When the reaction O-H* + W(NtBu)2(NMe2)2 → O-W(NtBu)2(NMe2)* + HNMe2 (first ligand exchange) on hydroxylated α-Al2O3(0001) surface (15.3 bridging OH nm⁻²) (1.37 nm² cell) is calculated with rev-vdW-DF2//r2SCAN+rVV10 (remark: not checked against measurements; other bonds change too), the net reaction energy including product desorption, from separated reactants to separated products is -1.26 eV and the reaction energy ΔE, separated reactants → adsorbed products (before desorption) is -0.54 eV.
We ran r2SCAN+rVV10//rev-vdW-DF2 on TiI4* + AlCl2* -> AlCl2I* + TiI3* on γ-TiAl(110) with Al termination (remark: the same calculation in rev-vdW-DF2 missed its lab check; the energy of spin polarization is rev-vdW-DF2's; an adsorbed state has a lower form, perhaps behind a barrier; DFT didn't follow the whole path; the slab's lower magnetic state isn't used) and found that its activation energy relative to the separately adsorbed reactants is 0.05 eV.
When an In atom (bonded to 6 O; 3.94 Å from the defect) at interstitial H (charge -1; as H on metal; nearest metals Zn at 1.6 Å, In at 1.8 Å, In at 3.0 Å, Ga at 3.2 Å and In at 3.2 Å) in amorphous InGaZnO_x (In/Ga/Zn molar ratio 4/1/1) is calculated with r2SCAN (remark: such values missed their lab check, which had only other elements; a learned potential made the glass; usually not the lowest form at this charge), the ¹¹⁵In nuclear quadrupole coupling constant (C_Q) is 343 MHz and the asymmetry parameter of the nuclear quadrupole interaction is 0.44.
We ran harmonic transition-state theory on r2SCAN+rVV10//rev-vdW-DF2 on CH2N* dissociation to HCN* + H* over Si-terminated HfSi(210) (lattice constants b < c < a) (remark: the same calculation in rev-vdW-DF2 missed its lab check on barriers) and found that its base-10 logarithm of the forward reaction rate constant in s⁻¹ at 200 °C is 1.2, its base-10 logarithm of the forward reaction rate constant in s⁻¹ at 300 °C is 3.4, its base-10 logarithm of the forward reaction rate constant in s⁻¹ at 400 °C is 4.9 and its log10(k_rev/s⁻¹) at 300 °C, per site at unit coverages is 7.7.